Simulation summary

aluminium nitride (P6₃mc), ordered alloy with Zn on 1 of 8 Al sites, hexagonal wurtzite, P3m1-symmetric Al₇ZnN₈ simulation cell with no net charge by r2SCAN (remark: good to about 1 Å³) -> solute-induced change in volume ΔV per atom of zinc, referenced to the pure matrix 3.5 Å³